1. NaVCl3 (P6322): PBE crystallographic density Dx 2.49 g/cm3, energy relative to competing phases -4 meV/atom, cohesive energy (E_coh) 3.63 eV atom⁻¹